Crystal, System, Method, Remark, BE(Pd 3d5/2) relative to the Fermi edge with single-line experimental calibration [eV], ΔBE(Pd 3d5/2) vs. the substrate peak [eV]
clean Pd(111), "surface Pd atom (bonded to 9 Pd, and to Si of the adsorbate; 0.1 Å above the adsorbate-free surface's top heavy atom; Pd-Pd 2.70 to 2.85 Å, Pd-adsorbate Si 2.25 Å) beside reacted SiH2Cl2 (split into Cl2Si (on Pd) and 2 × H (on Pd)), coverage 0.95 per nm²", RPBE ΔSCF on r2SCAN+rVV10 geometries, "its lab check passed, but had no case like this; other products may be lower", 335.80, 0.72